Simulation summary

Ag₅Pt₂ (I4/mmm, #139), at the lattice parameters of Ag₅Cu₂; DFT-PBEsol; bulk modulus K: 214 GPa
CdNbF6 (Fm-3m); DFT-r2SCAN; bulk modulus K: 77 GPa
AgCuPdSn (Pmmm); PET-OMat-S (machine-learned potential); bulk modulus K: 109 GPa
ScPd₆Ge₂ (P6̄2m, #189); PET-MAD-S 1.6 (machine-learned potential); bulk modulus K: 138 GPa
CuInTe₂ (Pmn2₁, #31); DFT-PBEsol; bulk modulus K: 49 GPa [experiment: CuInTe2 (chalcopyrite, I-42d): bulk modulus = 36 GPa]
Ca2Rh (I4/mcm); DFT-HSE06; bulk modulus K: 45 GPa
TiFeRhGe (F-43m), on the lattice of MnFeRhGe; MACE-MPA-0 (machine-learned potential); bulk modulus K: 255 GPa
BaHfSb₂O₈ (P3̄m1, #164); CHGNet 0.3.0 (machine-learned potential); bulk modulus K: 49 GPa
TiRu₆Al₅ (Cmmm, #65); PET-OMat-S (machine-learned potential); bulk modulus K: 197 GPa
SrIn (P6₃/mmc, #194); DFT-r2SCAN; bulk modulus K: 22 GPa
Sr₅PbSe₆ (P3̄1m, #162), at the lattice parameters of Sr₅PbTe₆; PET-MAD-S 1.6 (machine-learned potential); bulk modulus K: 17 GPa
TaMoCo (I4mm, #107); DFT-HSE06 (remark: doubtful); bulk modulus K: 214 GPa
SrScAgTe₃ (C2/m, #12); MACE-MPA-0+D3(BJ) (machine-learned potential); bulk modulus K: 42 GPa
Be₄FePb (F4̄3m, #216); AM05; bulk modulus K: 131 GPa
NiSe (Cmcm); DFT-r2SCAN; bulk modulus K: 125 GPa
Pb4CdTe5 (I4/mmm); PET-OMAD-S (machine-learned potential); bulk modulus K: 42 GPa
Ga₂AlP₂As (I4/mmm, #139); GFN1-xTB (tight binding); bulk modulus K: 81 GPa
ordered LaRh₂Ga₀.₅Al₁.₅ (P4̄m2, #115); DFT-HSE06; bulk modulus K: 122 GPa
LiSe (P6₃/mmc, #194); MACE-MPA-0 (machine-learned potential); bulk modulus K: 27 GPa
ordered K₀.₅Na₂.₅As (Immm, #71); MACE-MPA-0 (machine-learned potential); bulk modulus K: 18 GPa
MgSnH6 (R-3); SevenNet-0 (machine-learned potential); bulk modulus K: 17 GPa
MnFe₃In₄ (P4/mmm, #123); r2SCAN+rVV10 (remark: doubtful: it relaxed to a cell whose proportions differ from the given one's by over 8%); bulk modulus K: 94 GPa
TaWCo₉Cu (R3m, #160); SevenNet-0 (machine-learned potential); bulk modulus K: 214 GPa
Sn2TiGe3Se12 (P1); MACE-MPA-0 (machine-learned potential); bulk modulus K: 13 GPa